Calculated properties

| Formula | Space group | Theory | Remark | Alloy formation enthalpy from the Pm-3n parent compounds Hf3Pt and Hf3Ir [meV/atom] |
|---|---|---|---|---|
| Hf6IrPt | Pm-3 | r2SCAN-L | doubtful: it includes the strain energy of another functional's geometry | 3.092 |